First-principles data

- tetragonal ordered Sn0.5Ge0.5P (I-42d): MS0 volume 22.7 Å³ per atom
- tetragonal PbMgBiH (P4/nmm): rSCAN volume 23.3 Å³ per atom
- trigonal CdZnSSe (P3m1): DFT-LDA volume 22.6 Å³ per atom
- CuHg2GaTe2SeS (P1): vdW-DF3-opt1 volume 27.1 Å³ per atom